Task: estimate the r²SCAN+rVV10 shifted to the HSE06 gap result for Br₈Ge₃Mg (R-3m).
Answer: direct optical absorption onset E_onset at 1 μm⁻¹ 3.45 eV, calculated absorption onset relative to the band gap 0.22 eV, direct optical absorption onset E_onset at 10 μm⁻¹ 3.79 eV, direct-transition absorption coefficient α(589 nm) 0.00 per μm and limiting efficiency of a 0.5-micrometre-thick solar cell based on the direct absorption spectrum 1.4 %

Task: estimate the r²SCAN+rVV10 shifted to the HSE06 gap result for H₈N₄TeZn (P2₁).
Answer: direct optical absorption onset E_onset at 1 μm⁻¹ 4.27 eV, calculated absorption onset relative to the band gap 0.20 eV, direct optical absorption onset E_onset at 10 μm⁻¹ 4.56 eV, direct-transition absorption coefficient α(589 nm) 0.00 per μm and limiting efficiency of a 0.5-micrometre-thick solar cell based on the direct absorption spectrum 0.0 %

Task: estimate the r²SCAN shifted to the HSE06 gap + SOC result for C2H4F2O6Pb2S2 (C2/c).
Answer: direct optical absorption onset E_onset at 1 μm⁻¹ 5.28 eV, calculated absorption onset relative to the band gap 0.04 eV, direct optical absorption onset E_onset at 10 μm⁻¹ 5.33 eV, direct-transition absorption coefficient α(589 nm) 0.00 per μm and limiting efficiency of a 0.5-micrometre-thick solar cell based on the direct absorption spectrum 0.0 %

Q: What does r²SCAN shifted to the HSE06 gap give for Gd₃O₇Sb (Cmcm)?
A: The direct optical absorption onset E_onset at 1 μm⁻¹ is 5.14 eV, the calculated absorption onset relative to the band gap is 0.51 eV, the direct optical absorption onset E_onset at 10 μm⁻¹ is 5.68 eV, the direct-transition absorption coefficient α(589 nm) is 0.00 per μm and the limiting efficiency of a 0.5-micrometre-thick solar cell based on the direct absorption spectrum is 0.0 %.